Simulation summary

r²SCAN molecular dynamics run on bare (110) face of Mo, one impact of a neutral 25 eV Kr atom, θi = 0° from the normal, aim point 0.1 Å off the topmost Mo, impact parameter b = 0.10 Å (top Mo) and 1.47 Å (Mo, 2.1 Å deep), T_slab = 0 K (remark: one trajectory, not a mean) finished: outgoing kinetic energy of the scattered krypton projectile = 1.37 eV, energy ratio E1/E0 of the scattered Kr projectile = 5.5 %, θf (scattered Kr, from normal) = 16 °, angle between the incident and final velocities of the scattered Kr = 164 °